## La4N2Te3 (space group C2/m)
r²SCANh results
net magnetization: 0.0 μB/atom